Computed values

## amorphous Si74Li20Ca6 oxide
r2SCAN with HSE06's shift results
remark: a learned potential made the glass
calculated Tauc gap: 6.77 eV
refractive index at 633 nm: 1.508

## amorphous Zn25.5W7.8Si5.9O60.8
r2SCAN with HSE06's shift results
remark: a learned potential made the glass
calculated Tauc gap: 3.96 eV
refractive index at 633 nm: 1.921

## amorphous Si33Mg3.7O50.7N12.7
r2SCAN with HSE06's shift results
remark: a learned potential made the glass
calculated Tauc gap: 5.88 eV
refractive index at 633 nm: 1.597

## amorphous Hf25.6Si5.7Al2.4O66.3
r2SCAN with HSE06's shift results
remark: a learned potential made the glass
calculated Tauc gap: 5.62 eV
refractive index at 633 nm: 1.964

## amorphous InGeAsSe (atomic ratio In:Ge:As:Se = 20:25:6:49)
r2SCAN with HSE06's shift results
remark: a learned potential made the glass; this method failed a lab check: Tauc gap, between like materials
calculated Tauc gap: 0.959 eV

## amorphous SnTeSe (atomic ratio Sn:Te:Se = 10:75:15)
r2SCAN with HSE06's shift results
remark: a learned potential made the glass; this method failed a lab check: Tauc gap, between like materials
calculated Tauc gap: 0.504 eV

## amorphous Si28.1Zr9.4O37.5N25
r2SCAN with HSE06's shift results
remark: a learned potential made the glass
calculated Tauc gap: 4.05 eV
refractive index at 633 nm: 1.910

## amorphous Si26.3Al7.3Zr5O36.8N24.5
r2SCAN with HSE06's shift results
remark: a learned potential made the glass
calculated Tauc gap: 3.95 eV
refractive index at 633 nm: 1.854

## amorphous Si54K30P16 oxide
r2SCAN with HSE06's shift results
remark: a learned potential made the glass
calculated Tauc gap: 6.49 eV
refractive index at 633 nm: 1.475

## amorphous Ti30.8Bi3O66.2
r2SCAN with HSE06's shift results
remark: a learned potential made the glass
calculated Tauc gap: 3.89 eV
refractive index at 633 nm: 2.446

## amorphous GeAsSbTe (atomic ratio Ge:As:Sb:Te = 28:22:5:45)
r2SCAN with HSE06's shift results
remark: a learned potential made the glass; this method failed a lab check: Tauc gap, between like materials
calculated Tauc gap: 0.583 eV

## amorphous Zn28W8Ge4O60
r2SCAN with HSE06's shift results
remark: a learned potential made the glass
calculated Tauc gap: 3.64 eV
refractive index at 633 nm: 1.966